- Hf5Bi4 (P6_3/mcm): r²SCAN, intrinsic part, bands filled at 300 K spin Hall conductivity in r2SCAN -891 ħ/e S/cm, spin Hall conductivity in r2SCAN with the spin along its own flow 123 ħ/e S/cm
- ScTe3 (Cmcm): r²SCAN, intrinsic part, bands filled at 300 K spin Hall conductivity in r2SCAN 100 ħ/e S/cm, spin Hall conductivity in r2SCAN with the spin along its own flow 138 ħ/e S/cm
- LaIr2Zn2 (I4/mmm): r²SCAN, intrinsic part, bands filled at 300 K spin Hall conductivity in r2SCAN 286 ħ/e S/cm, spin Hall conductivity in r2SCAN with the spin along its own flow 202 ħ/e S/cm
- TiTaN (P4/nmm): r²SCAN, intrinsic part, bands filled at 300 K spin Hall conductivity in r2SCAN -846 ħ/e S/cm, spin Hall conductivity in r2SCAN with the spin along its own flow 220 ħ/e S/cm